Calculated properties

Within DFT (r2SCAN), indium (Cmce, no. 64) is found to have a nearest neighbours (In–In) of 2.86 Å. Within hybrid DFT (HSE06), HgInAlTe2Se2 (P1, no. 1) is found to have a calculated least direct gap of 1.66 eV, a calculated band gap with spin-orbit coupling of 1.52 eV and a calculated least direct gap with spin-orbit coupling of 1.52 eV. Within DFT (r2SCAN), Au4BiSb3 (Pm-3m, no. 221) is found to have a states at the Fermi level of 0.49 per eV per atom. Within r2SCAN shifted to the HSE06 gap, Na5GaGe2 (P2_1/m, no. 11) is found to have a refractive index at 589 nm (at 46° from c) of 3.93, a refractive index at 589 nm (at 38° from a) of 2.91 and a refractive index at 589 nm (along b) of 3.05. Within r2SCAN+U, SrAgNiF6 (P2_1/c, no. 14) is found to have a log moment slope with log volume of 0.28 and a hydrostatic bulk modulus of 67.6 GPa. ScMgRh2Ga2 (P-3m1, no. 164) was studied in DFT (r2SCAN), where its electrons per atom (filled shells, Ga 4p) equals 2.4 and its band centre from the Fermi level (filled shells, Ga 4p) equals -3.27 eV. Within DFT (r2SCAN), Sr3AgF7 (Cmcm, no. 63) is found to have a hole mass (along c) of 2.0 m_e. Mg2PdIn (P63/mmc) was studied in DFT (r2SCAN), where its states at the Fermi level equals 0.34 per eV per atom.